First-principles data

NaPb2PuBr8 (P-1) was studied in r2SCAN+rVV10, where its formation enthalpy equals -1.4 eV per atom.
CoCu3Fr2F12 (C2/m) was studied in r2SCAN+U, where its formation enthalpy equals -2.2 eV per atom.
BaFrPS4 (Pnma) was studied in r2SCAN+rVV10, where its formation enthalpy equals -1.4 eV per atom.
InMnZr2 (Pmma) was studied in r2SCAN, where its formation enthalpy equals -0.2 eV per atom.
C13H15BrO3 (P21) was studied in r2SCAN+rVV10, where its formation enthalpy equals -0.2 eV per atom.
Within r2SCAN, NbTi2Zr (Pmma) is found to have a formation enthalpy of 0.1 eV per atom.
Within r2SCAN, AmRa2F8 (C2/m) is found to have a formation enthalpy of -3.9 eV per atom.
CoGe2 (I4/mcm) was studied in r2SCAN, where its formation enthalpy equals 0.1 eV per atom.